Simulation summary

Compound & Case & Functional & Remark & Dissociation energy at 0 K [eV] \\
\hline
gas-phase dissociation SiCl3(OSiMe3)⁻ → SiCl3⁻ + OSiMe3 & - & ωB97M-V//ωB97X-D3(BJ) & not checked against measurements & 3.22 \\
gas-phase dissociation ZnMe(SH)⁺ → ZnMe⁺ + SH & - & ωB97M-V//ωB97X-D3(BJ) & not checked against measurements & 1.64 \\
gas-phase reaction GeCl2Br⁻ → GeCl2 + Br⁻ & - & ωB97M-V//ωB97X-D3(BJ) & not checked against measurements & 1.90 \\
gas-phase dissociation CHF=CF⁻ → C2F2 + H⁻ & parent molecule: 1,2-difluorovinyl radical & ωB97M-V//ωB97X-D3(BJ) & not checked against measurements & 3.99 \\
reaction GaH(NH3)⁺(g) → Ga(NH3)(g) + H⁺(g) & - & ωB97M-V//ωB97X-D3(BJ) & not checked against measurements & 9.28 \\
PbCl⁻ + Cl dissociation channel of isolated PbCl2⁻ & - & ωB97M-V//ωB97X-D3(BJ) & not checked against measurements & 3.96 \\
gas-phase dissociation Bi(vinyl)3⁺ → Bi(vinyl)2⁺ + C2H3 & - & ωB97M-V//ωB97X-D3(BJ) & not checked against measurements & 1.43 \\
reaction Al(NCO)⁺(g) → Al⁺(g) + NCO(g) & - & ωB97M-V//ωB97X-D3(BJ) & not checked against measurements & 1.81 \\
gas-phase dissociation HfH(iPr)3⁺ (rearranged) → Hf(iPr)3 + H⁺ & - & ωB97M-V//ωB97X-D3(BJ) & not checked against measurements & 9.78 \\
gas-phase dissociation BBr3(py)⁺ → BBr3⁺ + pyridine & py: pyridine & ωB97M-V//ωB97X-D3(BJ) & not checked against measurements & 2.93 \\
reaction WS3⁺(g) → WS2(g) + S⁺(g) & - & ωB97M-V//ωB97X-D3(BJ) & not checked against measurements; a ground state's spin is unsure & 6.20 \\
the gas-phase dissociation WBr2⁻ → WBr⁻ + Br & - & ωB97M-V//ωB97X-D3(BJ) & not checked against measurements; includes a large, rough spin-orbit shift; a ground state's spin is unsure & 4.11 \\